## ordered MoS0.25Se1.75 [Cm], 2D sheet, 2 layers
r²SCAN+D3(BJ) results
electron effective mass: 0.54 m_e

## GeSb2S2Te2 [R3m], 2D sheet, 2 layers
r²SCAN+rVV10 results
remark: doubtful: the k-points may have missed a band edge, or a crossing of bands
ionization potential: 3.77 eV

## insoluble anhydrite (CaSO4), (1 0 0) face, 10.5 Å film
DFT-LDA results
remark: doubtful: it includes the strain energy of another functional's geometry
surface energy: 0.40 J/m2

## Au2CuSn3 [P-3m1], Ag substituting for Au (next to 2 Cu and 6 Sn), 8.33% Ag
optB88-vdW results
density of states within about 0.4 eV of the Fermi level: 0.326 states/eV per atom